Relaxed structures from a DFT study of these cases:
- a 2-atom Mo cluster on α-cristobalite SiO2(101) with 2.4 OSiMe3 and 2.4 OH per nm²
- a single Mo adatom on α-cristobalite SiO2(101) with 2.4 OSiMe3 and 2.4 OH per nm²
- a 3-atom Mo cluster on α-cristobalite SiO2(101) with 2.4 OSiMe3 and 2.4 OH per nm²
- a 4-atom Mo cluster on α-cristobalite SiO2(101) with 2.4 OSiMe3 and 2.4 OH per nm²
- a 5-atom Mo cluster on α-cristobalite SiO2(101) with 2.4 OSiMe3 and 2.4 OH per nm²
- a 6-atom Mo cluster on α-cristobalite SiO2(101) with 2.4 OSiMe3 and 2.4 OH per nm²

They can include metastable forms and reference structures, such as a clean host or a free molecule. Learned potentials proposed many of the starting structures, and made any amorphous part.

A slab (C12H48Mo3O64Si36, net moment 2 μB), relaxed in rev-vdW-DF2 with the first 40 atoms held:
163
Lattice="12.8567 0 0 -2.0524 12.6918 0 0 0 30.6" pbc="T T F"
H 7.08 2.814 2
H 3.353 5.987 2
H -0.375 9.16 2
H 8.755 12.333 2
H 1.73 0.184 2.474
H 10.859 3.357 2.474
H 7.132 6.53 2.474
H 3.405 9.703 2.474
O 5.86 1.102 3.332
O 2.133 4.275 3.332
O 11.262 7.448 3.332
O 7.535 10.621 3.332
Si 6.589 2.542 3.355
Si 2.862 5.715 3.355
Si -0.866 8.888 3.355
Si 8.264 12.061 3.355
Si 2.254 0.294 3.843
O 9.266 0.518 3.774
Si 11.383 3.467 3.843
O 5.539 3.691 3.774
Si 7.656 6.64 3.843
O 1.812 6.864 3.774
Si 3.929 9.813 3.843
O 10.942 10.037 3.774
O 0 2.816 3.898
O 9.129 5.989 3.898
O 5.402 9.162 3.898
O 1.675 12.335 3.898
Si 5.232 0.017 4.345
O 2.383 1.84 4.29
Si 1.505 3.19 4.345
O 11.512 5.013 4.29
Si 10.634 6.363 4.345
O 7.785 8.186 4.29
Si 6.907 9.536 4.345
O 4.058 11.358 4.29
O 7.806 2.577 4.414
O 4.078 5.75 4.414
O 0.351 8.923 4.414
O 9.48 12.096 4.414
Si 9.107 1.718 4.856
O 10.416 2.676 4.89
Si 5.378 4.888 4.865
O 6.688 5.849 4.893
Si 1.648 8.062 4.852
O 2.962 9.018 4.894
Si 10.782 11.227 4.873
O -0.768 12.194 4.892
O 5.243 0.686 5.833
O 10.674 7.017 5.841
O 1.526 3.824 5.852
O 6.903 10.172 5.853
O 8.906 1.092 6.333
O 1.415 7.44 6.331
O 5.178 4.279 6.359
O 10.635 10.564 6.356
O 2.073 11.449 7.192
Si 4.799 0.238 7.328
O 0.413 1.971 7.338
O 9.585 5.125 7.268
O 5.857 8.248 7.303
Si 1.087 3.442 7.374
Si 10.237 6.613 7.355
Si 6.469 9.756 7.365
O 11.116 0.519 7.742
O 3.648 6.832 7.659
Si 9.627 1.16 7.789
O 7.388 3.731 7.773
Si 5.876 4.308 7.829
Si 2.169 7.489 7.766
Si -1.568 10.663 7.849
O 9.126 7.657 7.927
O -0.066 10.017 7.916
O 3.666 1.228 7.954
O 0.013 4.508 7.958
O 5.343 10.757 7.987
O 6.082 0.299 8.31
Si 12.588 0.887 8.345
O 9.745 2.693 8.317
O 2.391 3.5 8.35
Si 8.894 4.072 8.304
Si 5.1 7.206 8.3
O 2.356 9.028 8.28
Si 1.477 10.391 8.267
O -1.416 12.218 8.284
O 5.957 5.829 8.426
O 11.513 6.697 8.356
O 7.749 9.856 8.355
O 8.711 0.278 8.784
O 4.993 3.376 8.825
O 1.277 6.689 8.846
Si 3.592 2.556 8.893
Si -0.098 5.811 8.924
Si 8.966 8.943 8.919
O 10.334 9.845 8.889
Si 5.278 12.122 8.89
O 1.724 11.121 9.736
O 8.925 4.658 9.826
O 4.986 7.805 9.816
O 12.566 1.464 9.862
H 4.602 8.691 9.922
H 8.321 5.389 10.04
O 3.289 2.096 10.448
O 8.657 8.471 10.43
H 7.711 2.24 10.452
H 2.996 5.294 10.511
O -0.297 5.441 10.481
H -0.377 8.468 10.542
O 5.063 11.815 10.461
H -0.107 0.772 10.575
H 1.729 10.587 10.584
H 4.67 4.809 10.904
H 10.784 8.067 10.932
H 6.029 1.994 10.986
Mo 0.386 12.494 10.99
H 6.664 6.166 11.121
H 6.18 9.916 11.21
C 7.082 1.894 11.284
C 3.639 4.845 11.283
C -1.051 8.081 11.325
H 9.903 0.808 11.435
H 0.617 3.357 11.515
Mo -1.453 11.073 11.62
Si 7.527 0.139 11.759
Si 3.089 3.142 11.822
H 7.76 11.778 11.839
Si -0.471 6.379 11.864
Si 7.879 8.2 11.894
C 7.315 6.417 11.974
C 9.378 0.071 12.061
H 7.271 2.577 12.129
H 8.133 5.688 12.051
H 1.889 7.134 12.094
C 6.4 9.32 12.104
H 3.638 5.519 12.152
H -0.98 8.768 12.202
C 1.297 2.995 12.298
H 5.503 8.731 12.346
H 10.231 5.284 12.418
H 1.056 1.936 12.505
C 1.142 6.676 12.76
C 11.188 5.43 12.937
H 6.695 6.295 12.879
H 6.578 10.021 12.932
Mo 0.283 11.569 12.914
H 3.392 12.198 12.92
H 9.613 0.303 13.112
H 5.23 2.809 13.082
H 11.602 4.431 13.142
C 4.168 2.58 13.237
H 1.108 3.552 13.229
H 1.576 5.775 13.211
H 9.491 9.582 13.236
C 4.457 12.242 13.208
H 9.909 7.855 13.346
C 9.072 8.559 13.29
H 4.058 1.5 13.418
H 0.941 7.398 13.569
H 4.752 11.241 13.551
H 11.001 5.924 13.902
H 6.604 0.247 14.057
H 3.833 3.11 14.144
H 8.515 8.493 14.239

A slab (C12H48Mo4O64Si36), relaxed in r2SCAN+rVV10 with the first 40 atoms held:
164
Lattice="12.8567 0 0 -2.0524 12.6918 0 0 0 30.6" pbc="T T F"
H 7.08 2.814 2
H 3.353 5.987 2
H -0.375 9.16 2
H 8.755 12.333 2
H 1.73 0.184 2.474
H 10.859 3.357 2.474
H 7.132 6.53 2.474
H 3.405 9.703 2.474
O 5.86 1.102 3.332
O 2.133 4.275 3.332
O 11.262 7.448 3.332
O 7.535 10.621 3.332
Si 6.589 2.542 3.355
Si 2.862 5.715 3.355
Si -0.866 8.888 3.355
Si 8.264 12.061 3.355
Si 2.254 0.294 3.843
O 9.266 0.518 3.774
Si 11.383 3.467 3.843
O 5.539 3.691 3.774
Si 7.656 6.64 3.843
O 1.812 6.864 3.774
Si 3.929 9.813 3.843
O 10.942 10.037 3.774
O 0 2.816 3.898
O 9.129 5.989 3.898
O 5.402 9.162 3.898
O 1.675 12.335 3.898
Si 5.232 0.017 4.345
O 2.383 1.84 4.29
Si 1.505 3.19 4.345
O 11.512 5.013 4.29
Si 10.634 6.363 4.345
O 7.785 8.186 4.29
Si 6.907 9.536 4.345
O 4.058 11.358 4.29
O 7.806 2.577 4.414
O 4.078 5.75 4.414
O 0.351 8.923 4.414
O 9.48 12.096 4.414
Si 5.38 4.898 4.836
Si 1.644 8.064 4.832
Si 10.781 11.23 4.849
Si 9.108 1.72 4.851
O 10.412 2.673 4.864
O 6.682 5.851 4.865
O 2.953 9.013 4.865
O -0.781 12.2 4.867
O 5.23 0.706 5.81
O 10.717 7.011 5.817
O 1.519 3.755 5.874
O 6.882 10.167 5.851
O 5.199 4.31 6.322
O 1.41 7.411 6.286
O 10.619 10.557 6.303
O 8.954 1.138 6.351
O 9.733 5.059 7.235
O 2.121 11.455 7.157
Si 4.832 0.226 7.298
Si 10.303 6.57 7.307
O 5.835 8.274 7.285
Si 1.155 3.423 7.415
Si 6.498 9.747 7.371
O 0.456 1.976 7.513
O 3.644 6.829 7.574
O 7.447 3.844 7.673
Si 2.186 7.512 7.692
O -0.029 10.01 7.736
O 11.114 0.601 7.836
Si 9.611 1.191 7.829
Si 5.93 4.372 7.757
O 9.141 7.552 7.837
Si -1.535 10.599 7.766
O 3.752 1.216 7.999
O 0.121 4.508 8.009
O 2.39 9.046 8.131
O 5.441 10.746 8.089
O 6.15 0.285 8.212
Si 5.067 7.222 8.242
Si 1.482 10.393 8.21
O -1.453 12.151 8.2
Si 8.923 4.119 8.277
O 11.572 6.692 8.294
O 7.819 9.763 8.296
Si 12.619 0.804 8.372
O 9.686 2.703 8.405
O 2.477 3.463 8.351
O 5.952 5.874 8.367
O 5.095 3.39 8.72
O 10.406 9.706 8.747
O 8.722 0.279 8.809
O 1.311 6.744 8.804
Si 9.04 8.844 8.813
Si 3.72 2.572 8.872
Si -0.037 5.856 8.889
Si 5.288 12.139 8.914
O 4.877 7.817 9.739
O 1.55 10.949 9.694
O 8.905 4.787 9.755
H 4.332 8.606 9.83
H 8.519 5.663 9.858
O 12.661 1.133 9.999
H 3.187 5.362 10.048
H 6.454 2.323 10.233
H 12.339 2.001 10.275
O 8.796 8.284 10.294
O -0.277 5.514 10.438
O 3.574 2.217 10.47
H -0.216 8.495 10.526
O 4.904 11.954 10.465
H 8.144 2.189 10.717
H 4.797 4.997 10.688
H 6.154 9.601 10.681
H 10.922 8.169 10.796
C 3.735 5.039 10.934
H 0.785 3.536 11.012
Mo 1.618 12.536 11.038
C 7.114 2.072 11.062
H 6.529 6.446 11.195
C -0.957 8.14 11.263
Mo 0.035 10.665 11.411
H 7.233 10.685 11.547
Si 3.179 3.415 11.642
C 6.736 9.715 11.591
Si 6.863 0.353 11.744
H 3.619 5.815 11.691
Si 7.984 8.365 11.749
Mo -0.927 12.545 11.723
H 6.957 2.82 11.845
Si -0.402 6.447 11.812
C 1.35 3.294 11.91
C 7.201 6.697 12.019
H 1.93 7.209 11.965
H 7.938 5.898 12.128
H -0.992 8.782 12.162
H 1.113 2.286 12.268
H 9.245 0.141 12.438
H 10.261 5.495 12.397
H 6.037 9.734 12.43
C 5.241 0.191 12.638
H 1.036 3.98 12.697
C 1.217 6.768 12.665
C 8.274 0.081 12.937
C 11.23 5.57 12.896
H 6.599 6.709 12.932
H 9.749 9.674 12.898
H 11.571 4.551 13.098
H 1.686 5.911 13.145
C 9.169 8.772 13.119
H 1.142 10.136 13.051
H 5.26 1.113 13.232
H 5.116 3.248 13.213
Mo 0.976 11.981 13.163
C 4.028 3.239 13.279
H 9.867 7.963 13.335
H 3.394 12.043 13.327
H 1.033 7.527 13.432
H 6.171 11.827 13.475
H 1.714 0.538 13.565
H 8.239 0.886 13.678
H 3.691 2.363 13.833
H 3.732 4.129 13.846
H 11.092 6.07 13.856
H 8.599 8.963 14.033

A slab (C12H48Mo5O64Si36), relaxed in r2SCAN+rVV10 with the first 40 atoms held:
165
Lattice="12.8567 0 0 -2.0524 12.6918 0 0 0 30.6" pbc="T T F"
H 7.08 2.814 2
H 3.353 5.987 2
H -0.375 9.16 2
H 8.755 12.333 2
H 1.73 0.184 2.474
H 10.859 3.357 2.474
H 7.132 6.53 2.474
H 3.405 9.703 2.474
O 5.86 1.102 3.332
O 2.133 4.275 3.332
O 11.262 7.448 3.332
O 7.535 10.621 3.332
Si 6.589 2.542 3.355
Si 2.862 5.715 3.355
Si -0.866 8.888 3.355
Si 8.264 12.061 3.355
Si 2.254 0.294 3.843
O 9.266 0.518 3.774
Si 11.383 3.467 3.843
O 5.539 3.691 3.774
Si 7.656 6.64 3.843
O 1.812 6.864 3.774
Si 3.929 9.813 3.843
O 10.942 10.037 3.774
O 0 2.816 3.898
O 9.129 5.989 3.898
O 5.402 9.162 3.898
O 1.675 12.335 3.898
Si 5.232 0.017 4.345
O 2.383 1.84 4.29
Si 1.505 3.19 4.345
O 11.512 5.013 4.29
Si 10.634 6.363 4.345
O 7.785 8.186 4.29
Si 6.907 9.536 4.345
O 4.058 11.358 4.29
O 7.806 2.577 4.414
O 4.078 5.75 4.414
O 0.351 8.923 4.414
O 9.48 12.096 4.414
Si 9.105 1.727 4.827
Si 5.375 4.892 4.848
Si 1.646 8.065 4.848
O 10.413 2.672 4.865
O 6.682 5.844 4.866
O 2.955 9.015 4.866
Si 10.773 11.233 4.851
O -0.774 12.184 4.866
O 1.592 3.806 5.843
O 10.697 7.01 5.824
O 5.307 0.59 5.853
O 6.904 10.141 5.86
O 8.874 1.157 6.311
O 5.177 4.297 6.337
O 1.428 7.463 6.327
O 10.512 10.643 6.329
O 9.532 5.1 7.146
O 0.549 1.847 7.205
Si 1.147 3.34 7.322
Si 10.225 6.554 7.294
O 5.82 8.288 7.346
Si 4.869 0.185 7.353
Si 6.508 9.746 7.382
O 2.176 11.404 7.371
O 11.116 0.654 7.603
O -0.131 10.112 7.609
Si 9.63 1.243 7.727
O 3.762 1.26 7.825
O 7.342 3.773 7.782
Si 5.838 4.359 7.81
O 3.589 6.963 7.753
Si 2.078 7.525 7.805
Si -1.63 10.669 7.782
O -0.003 4.336 7.87
O 9.133 7.587 7.869
O 5.46 10.8 8.037
Si 12.584 0.899 8.234
Si 8.852 4.121 8.24
O 9.705 2.752 8.312
O 11.482 6.526 8.305
Si 5.062 7.262 8.349
O 7.805 9.781 8.345
Si 1.289 10.439 8.337
O 6.141 0.303 8.352
O 2.368 3.396 8.385
O 5.901 5.873 8.373
O 2.079 9.019 8.406
O -1.593 12.171 8.376
O 8.776 0.342 8.739
Si 3.642 2.504 8.832
O 4.956 3.441 8.803
Si -0.119 5.644 8.811
O 1.216 6.549 8.765
O 10.394 9.725 8.802
Si 9.028 8.862 8.863
Si 5.372 12.171 8.877
O 12.52 1.574 9.708
O 8.93 4.78 9.724
H 12.181 2.472 9.78
O 0.961 11.102 9.757
H 8.424 5.583 9.884
O 5.038 7.797 9.869
H 4.494 8.584 10.12
O 3.47 1.897 10.331
O -0.338 5.151 10.332
H 7.671 2.54 10.394
O 8.787 8.319 10.353
H -0.2 8.098 10.513
O 5.332 11.992 10.504
H 3.596 9.679 10.658
H 6.095 1.972 10.947
H 10.932 7.866 10.858
H 10.096 1.387 11.041
H 6.293 9.736 11.009
H 3.631 4.905 11.098
H 6.568 6.323 11.127
C 7.143 2.076 11.228
C -0.927 7.768 11.281
Mo 1.816 12.185 11.397
H 8.203 12.358 11.354
H 0.873 3.288 11.499
H 5.114 4.129 11.642
Mo 0.696 9.919 11.586
Si 7.901 0.437 11.653
C 9.757 0.577 11.689
Si -0.441 6.025 11.744
Si 3.214 2.576 11.845
H 1.972 6.425 11.793
Si 8.032 8.204 11.83
Mo 3.686 11.074 11.807
C 4.05 4.238 11.858
H 0.978 1.61 12.035
H 7.975 5.716 12.041
C 7.241 6.523 11.963
C 6.795 9.574 11.961
H 7.212 2.769 12.072
C 1.393 2.61 12.177
H -0.879 8.402 12.19
H 7.299 10.499 12.247
H 10.214 5.095 12.323
Mo 2.576 8.842 12.417
C 1.235 6.136 12.557
H 10.107 0.792 12.703
H 6.027 9.356 12.713
H 3.95 4.736 12.826
C 11.191 5.128 12.809
H 11.525 4.096 12.949
H 6.632 6.491 12.872
H 1.574 5.206 13.011
H 3.647 0.292 13.125
C 4.017 1.409 13.056
H 5.102 1.478 13.091
H 9.862 9.337 13.077
H 1.19 2.92 13.205
C 9.277 8.421 13.196
H 1.201 6.908 13.344
H 9.97 7.585 13.286
C 5.217 12.443 13.28
H 4.236 11.861 13.511
Mo 1.67 10.516 13.579
H 5.981 11.813 13.741
H 11.08 5.582 13.796
H 7.124 0.613 13.941
H 3.647 1.685 14.053
H 8.734 8.5 14.143

A slab (C12H48Mo6O64Si36), relaxed in r2SCAN+rVV10 with the first 40 atoms held:
166
Lattice="12.8567 0 0 -2.0524 12.6918 0 0 0 30.6" pbc="T T F"
H 7.08 2.814 2
H 3.353 5.987 2
H -0.375 9.16 2
H 8.755 12.333 2
H 1.73 0.184 2.474
H 10.859 3.357 2.474
H 7.132 6.53 2.474
H 3.405 9.703 2.474
O 5.86 1.102 3.332
O 2.133 4.275 3.332
O 11.262 7.448 3.332
O 7.535 10.621 3.332
Si 6.589 2.542 3.355
Si 2.862 5.715 3.355
Si -0.866 8.888 3.355
Si 8.264 12.061 3.355
Si 2.254 0.294 3.843
O 9.266 0.518 3.774
Si 11.383 3.467 3.843
O 5.539 3.691 3.774
Si 7.656 6.64 3.843
O 1.812 6.864 3.774
Si 3.929 9.813 3.843
O 10.942 10.037 3.774
O 0 2.816 3.898
O 9.129 5.989 3.898
O 5.402 9.162 3.898
O 1.675 12.335 3.898
Si 5.232 0.017 4.345
O 2.383 1.84 4.29
Si 1.505 3.19 4.345
O 11.512 5.013 4.29
Si 10.634 6.363 4.345
O 7.785 8.186 4.29
Si 6.907 9.536 4.345
O 4.058 11.358 4.29
O 7.806 2.577 4.414
O 4.078 5.75 4.414
O 0.351 8.923 4.414
O 9.48 12.096 4.414
Si 9.098 1.725 4.822
Si 5.376 4.892 4.84
Si 1.644 8.061 4.834
O 10.411 2.667 4.865
O 6.682 5.845 4.866
O 2.953 9.008 4.865
Si 10.785 11.23 4.858
O -0.784 12.207 4.865
O 5.258 0.655 5.848
O 10.675 6.995 5.842
O 6.919 10.187 5.833
O 1.565 3.785 5.86
O 8.82 1.127 6.285
O 5.196 4.273 6.32
O 1.405 7.368 6.267
O 10.695 10.585 6.337
O 5.94 8.172 7.13
O 9.785 4.957 7.176
O 2.28 11.371 7.208
O 11.174 0.661 7.324
O 0.686 1.803 7.315
Si 10.355 6.463 7.335
Si 6.58 9.647 7.321
Si 4.981 0.143 7.369
Si 1.276 3.31 7.377
O 3.703 6.782 7.475
Si 9.657 1.113 7.65
O 7.474 3.774 7.592
Si 5.964 4.313 7.737
Si 2.217 7.404 7.658
O 0.048 10.156 7.845
Si -1.504 10.572 7.827
Si 12.56 0.822 8.112
O 0.162 4.253 8.073
Si 5.135 7.177 8.121
O 9.219 7.353 8.068
O 2.373 8.92 8.139
O 5.512 10.577 8.103
O 6.356 0.183 8.224
O 3.939 1.113 8.162
Si 8.956 4.007 8.191
O 7.929 9.636 8.196
O 9.712 2.588 8.319
O 2.595 3.347 8.303
O 6 5.823 8.328
O 11.676 6.5 8.26
Si 1.615 10.351 8.297
O -1.686 12.088 8.405
O 8.978 0.052 8.633
O 1.407 6.513 8.73
O 10.498 9.544 8.73
O 5.182 3.359 8.773
Si 0.048 5.659 8.884
Si 9.095 8.761 8.88
Si 5.499 12.007 8.875
Si 3.817 2.509 8.951
O 12.25 1.379 9.645
O 4.976 7.848 9.584
H 4.495 8.682 9.638
O 8.927 4.654 9.68
H 12.083 2.316 9.805
H 8.559 5.541 9.755
O 1.927 10.866 9.756
H 3.956 5.424 9.989
H 7.887 2.136 10.447
O -0.18 5.328 10.436
O 8.736 8.464 10.414
O 5.368 11.842 10.465
O 3.619 2.415 10.588
H -0.744 10.653 10.575
H 9.531 1.607 10.804
H 2.464 5.278 10.905
C 3.551 5.252 10.984
H 6.555 3.799 11.097
H 6.786 6.114 11.08
Mo 0.465 0.075 11.158
C 8.523 1.697 11.215
H 10.986 8.009 11.227
H -0.099 8.263 11.25
H 6.133 9.883 11.232
Mo 0.769 11.457 11.267
H 3.869 6.09 11.61
Si 4.129 3.64 11.673
Si 7.966 0.014 11.789
H 10.147 4.731 11.783
C -0.945 7.777 11.756
Si 7.891 8.181 11.82
H 5.459 8.363 11.789
C 5.943 3.47 11.933
H 8.279 5.682 11.947
Si -0.565 5.949 11.926
C 7.449 6.384 11.908
C 6.265 9.077 11.949
H 8.167 11.605 11.855
H 8.571 2.404 12.046
Mo 2.327 1.026 12.061
H 6.153 2.418 12.122
Mo -0.93 10.439 12.433
H 5.612 0.292 12.586
C 10.897 4.9 12.557
C 7.446 11.988 12.585
H 11.302 3.923 12.84
H 6.251 4.026 12.82
H 6.865 6.247 12.824
H 1.687 6.504 12.825
H -0.992 8.139 12.801
H 6.145 9.494 12.949
C 4.52 12.68 13.015
H 9.996 0.136 13.088
C 0.863 5.845 13.102
H 9.455 9.619 13.132
H 1.236 4.826 13.191
C 3.367 3.29 13.341
C 8.976 8.637 13.265
H 7.261 11.215 13.327
H 2.302 3.02 13.404
H 10.411 5.326 13.438
H 4.375 11.656 13.372
H 9.755 7.898 13.453
Mo -1.868 12.54 13.451
Mo 0.352 12.067 13.831
H 6.783 0.62 13.883
H 3.925 2.524 13.886
H 3.463 4.223 13.909
H 0.513 6.155 14.092
H 8.364 8.702 14.17
